Computed values

| Compound | Symmetry | Case | Theory | Remark | Result |
|---|---|---|---|---|---|
| CdSnAsSb | Cc | (010) surface, 17.9 Å film | HSE06 hybrid DFT | doubtful: it includes the strain energy of another functional's geometry | γ_surf 0.46 J m-2 |
| W2TiMoTe8 | P-6m2 | neutral Mo-on-Te antisite (site 2 of 4), 36-atom cell, from the pure elements | r²SCAN+rVV10 | - | ΔE_f 3.83 eV |
| Ti3Zn2O8 | C2/m, no. 12 | Sb_Zn defect, sublattice concentration 1/4 | r2SCAN meta-GGA | doubtful: two programs disagree under PBEsol | total spin moment m_s of the cell 1 μB; largest single-site spin moment (m_max) 0.350 μB |
| hafnium tritelluride | P21/m, no. 11 | Sn_Hf defect, 8.33% Sn-doped | rev-vdW-DF2 | - | density of electronic states g(E) within roughly 0.4 eV on either side of the Fermi level 0.393 states/eV per atom |
| SnGe3Se3Te | R3m, no. 160 | - | DFT (PBEsol) | - | volume per atom 24.0 Å^3/atom |
| Sc4GeC2Bi | P-6m2, no. 187 | - | vdW-DF2 | - | density of electronic states g(E) within roughly 0.4 eV on either side of the Fermi level 0.317 states/eV per atom |
| HgBeGeSe4 | I-4, no. 82 | B_Ge defect, sublattice concentration 1/5 | HSE06 hybrid DFT | - | calculated maximum gap around the Fermi energy 1.714 eV; calculated gap between the highest occupied and lowest unoccupied levels 0.000 eV |
| yttrium hypocarbide electride(11-20) surface | - | 7.1 Å thick layer | HSE06 hybrid DFT | doubtful: it includes the strain energy of another functional's geometry | γ_surf 1.32 J m-2 |